Within WC, a $\mathrm{Zn_{Na}}$ center in RbNaS (P4/nmm) (1 in 8) (remark: doubtful) is found to have a total magnetization of the cell of 0.077 μ_B and a max. atomic spin moment m$_s$ of 0.009 μ_B.